| Formula | System | Functional | Remark | Charge state stable throughout the band gap of amorphous In3GaZn2O8 [e] |
|---|---|---|---|---|
| interstitial H near the interface of amorphous Al2O3 on amorphous In3GaZn2O8 | 0.5 Å into the amorphous In3GaZn2O8 from interface 1, bonded to 1 O at charge +1, bonded to 1 Ga + 1 Zn at charge -1 | HISS | one site in one model; shallow levels aren't counted | 1 |